DFT results

With HSE06-D3(BJ)//r2SCAN+rVV10, we obtain for a neutral P atom on As's site in bare GaAs(001)-c(4×4)α (1.28 nm² supercell) (remark: r2SCAN+rVV10 missed its lab check) a segregation energy from the eighth atomic layer to the sixth atomic layer (negative if favourable) of 0.01 eV.
With RPBE//r2SCAN+rVV10, we obtain for a neutral Sb atom on As's site in bare GaAs(001)-c(4×4)α (1.28 nm² supercell) (remark: r2SCAN+rVV10 missed its lab check) a segregation energy from the eighth atomic layer to the sixth atomic layer (negative if favourable) of 0.00 eV.